Computed values

PBE+U predicts that layered lithium cobalt oxide has a lowest optical phonon at the zone centre (negative if imaginary) of 244.8 cm⁻¹.
GGA-PBEsol predicts that Li2TaNbO6 (C2) (+3% uniaxial strain along [001]) has a calculated band gap of 3.90 eV.
GGA-PBE predicts that CsTlSnF6 (P3m1, No. 156) has a volume of 21.0 Å³/atom.
r²SCAN gives Pb3CdTe4 (Imma, No. 74) a lattice constant a of 6.480 Å, a lattice constant b of 6.492 Å, a lattice constant c of 25.37 Å, a density of 7.745 g/cm³, a mean distance to the nearest neighbour of 3.092 Å and a shortest distance from Pb to its first shell of neighbours of 3.134 Å.
GGA-PBE gives Sn3ZnO4 (Amm2, No. 38) a mean electron mass of 0.37 m_e.
GGA-PBEsol predicts that Y2CuS4 (I4/mmm, No. 139) (lattice parameters set to Ce2CuS4 values) (remark: doubtful) has a density of states within about 0.2 eV of the Fermi level of 0.177 states/eV per atom.
GGA-PBE gives Sn4SSe7 (C2, No. 5) (lattice parameters set to Ge4SSe7 values) a mean electron mass of 0.19 m_e.
MS2 gives WN2 (P63/mmc) (+1.2% uniaxial strain along [0001]) a calculated band gap of 1.19 eV.